First-principles data

## interstitial O near the interface of amorphous HfO2 on amorphous InGaZnO4, 1.1 Å into the amorphous HfO2 from interface 2, bonded to 1 Hf + 1 O + 1 Zn at charge +2, bonded to 3 Hf at charge -2
TASK results
remark: one site in one model; the same calculation in HSE06 missed its lab check
Fermi level above the amorphous InGaZnO$_4$ VBM at which charge states 0 and -2 have equal formation energy: 1.38 eV

## an O vacancy near the interface of amorphous Al2O3 on amorphous SiO2, 0.9 Å into the amorphous SiO2 from interface 1, total charge 0, reaction: Si-Si + a free H atom → Si• + H-Si, or a bridge of H
HSE results
remark: one path at one site in one model; the reactants have a lower arrangement; not checked against measurements
energy of the initial state relative to the neutral site alone and an isolated H atom: 0.00 eV

## hydroxylated wurtzite ZnO(0001) surface with 5.6 OH per nm² in bridge sites, surface Zn atom (bonded to 3 O, and to Cl of the adsorbate; 1.3 Å below the adsorbate-free surface's top heavy atom; one of 2 alike) beside reacted AlCl3 (split into AlCl2 (on O and Zn) and Cl (on Zn)), at a coverage of 0.92/nm²
HSE06 ΔSCF on r2SCAN+rVV10 geometries results
remark: its lab check passed, but had no case like this; the slab has an unscreened polarization field; the slab's own field lowers the top's lines by roughly 0.2 eV against the substrate's; other products may be lower
Zn 2p3/2 core-level shift with respect to the substrate line: 0.45 eV

## gas-phase dissociation AsH(OiPr)2⁻ → AsH(OiPr)⁻ + OiPr
ωB97M-V//ωB97X-D3(BJ) results
remark: not checked against measurements
D(0 K): 2.17 eV